{"compound": "Ca2CoNi3", "space_group": "R-3m", "method": "r²SCAN", "formation energy [eV per atom]": -0.05}
{"compound": "wurtzite cadmium sulfide", "space_group": "P63mc", "method": "HSE06 with spin-orbit coupling", "excess of the least direct gap over the band gap by HSE06 with spin-orbit coupling [eV]": 0.00, "narrowing of HSE06's band gap by spin-orbit coupling [eV]": 0.02}
{"compound": "Li4Zn2Al4Si5", "space_group": "I-4", "method": "r²SCAN", "computed band gap [eV]": 0.00}
{"compound": "PdTl2Pb", "space_group": "I4/mcm", "method": "r2SCAN+rVV10", "computed band gap [eV]": 0.00}
{"compound": "lead metastannate", "space_group": "R-3", "method": "HSE06 with spin-orbit coupling", "excess of the least direct gap over the band gap by HSE06 with spin-orbit coupling [eV]": 0.09, "narrowing of HSE06's band gap by spin-orbit coupling [eV]": 0.16}
{"compound": "KBa2O", "space_group": "Cmme", "method": "GGA-PBE", "magnetic moment [μB per atom]": 0.00}
{"compound": "LuAsOBr", "space_group": "P-3m1", "method": "r²SCAN", "density [g/cm³]": 6.33, "energy above competing phases [meV/atom]": 9, "cohesive energy [eV/atom]": 5.20}
{"compound": "LiU3O8", "space_group": "Amm2", "method": "r²SCAN", "shear modulus [GPa]": 58, "Young's modulus [GPa]": 156}
{"compound": "La2Ir2In", "space_group": "Cmmm", "method": "r²SCAN", "computed band gap [eV]": 0.00}
{"compound": "Th2RhAgPb2", "space_group": "P63mc", "method": "r²SCAN", "density [g/cm³]": 11.32, "energy above competing phases [meV/atom]": -13, "cohesive energy [eV/atom]": 4.87}
{"compound": "RbSb", "space_group": "C2/m", "method": "r2SCAN+rVV10", "magnetic moment [μB per atom]": 0.11}
{"compound": "Sr2Ca2Bi2O", "space_group": "I4/mmm", "method": "r²SCAN", "computed band gap [eV]": 1.15}
{"compound": "RbKCu2Se4", "space_group": "P4/m", "method": "r²SCAN", "density [g/cm³]": 4.37, "energy above competing phases [meV/atom]": 35}
{"compound": "SrCd2", "space_group": "P6/mmm", "method": "r²SCAN", "density [g/cm³]": 5.83, "energy above competing phases [meV/atom]": 20, "cohesive energy [eV/atom]": 1.67, "states at Fermi level [per eV per atom]": 0.70}
{"compound": "LaCo3Ni2", "space_group": "P6/mmm", "method": "r2SCAN+rVV10", "density [g/cm³]": 8.49, "energy above competing phases [meV/atom]": 106, "cohesive energy [eV/atom]": 4.87, "states at Fermi level [per eV per atom]": 0.93}
{"compound": "lanthanum tantalate", "space_group": "C2/c", "method": "HSE", "computed band gap [eV]": 4.38}
{"compound": "Tc2Be3Zn", "space_group": "P63/mmc", "method": "r²SCAN", "magnetic moment [μB per atom]": 0.00}
{"compound": "Tl2TiO3", "space_group": "Cmcm", "method": "GGA-PBE", "computed band gap [eV]": 1.95}
{"compound": "SrPa2O6", "space_group": "I4/mmm", "method": "HSE", "computed least direct gap [eV]": 3.75}
{"compound": "MnFeVO5", "space_group": "C2/c", "method": "r2SCAN+U", "magnetic moment [μB per atom]": 0.00}
{"compound": "Ca2ZnN2", "space_group": "I4/mmm", "method": "r²SCAN", "density [g/cm³]": 3.61, "energy above competing phases [meV/atom]": -120, "cohesive energy [eV/atom]": 3.91}
{"compound": "A15 Ti3Sb", "method": "GGA-PBE", "density [g/cm³]": 6.20, "energy above competing phases [meV/atom]": -26, "cohesive energy [eV/atom]": 5.01, "states at Fermi level [per eV per atom]": 1.83}
{"compound": "La3Zn", "space_group": "Pm-3m", "system": "(211)-oriented surface", "method": "r²SCAN", "remark": "perhaps lowered by a distortion", "surface energy [J/m²]": 0.74}
{"compound": "AsTeCl", "space_group": "P3m1", "method": "r2SCAN+rVV10", "magnetic moment [μB per atom]": 0.00}